DFT results

1. Br2 Ta1 Te2 (C2/m), (110) facet, slab thickness = 11.1 Å: HISS electron work function 5.5 eV
2. Ir3Rh, (111) film, about 9 Å thick: DFT-HSE06 electron work function 5.5 eV
3. Ni2 Pd2 Zn3 (R-3m), (110) facet, slab thickness = 10.5 Å: DFT-r2SCAN electron work function 4.2 eV
4. monoclinic RhBi2, (010) facet, slab thickness = 3.4 Å: DFT-PBEsol electron work function 4.4 eV
5. Ag1 In1, film, in (100) orientation,, roughly 13 angstroms thick, using the ordered phase's crystallographic axes, outermost indium atoms replaced by bismuth: DFT-HSE06 electron work function 4.2 eV
6. Ag1 Au3 (I4/mmm), (100) facet, slab thickness = 8.1 Å: DFT-PBEsol electron work function 5.0 eV
7. In1 La2 Ni2 (P4/mbm), (100) facet, slab thickness = 3.8 Å: DFT-PBEsol electron work function 2.5 eV
8. L12 Ni3Si, (311) facet, slab thickness = 6.3 Å: DFT-r2SCAN electron work function 4.8 eV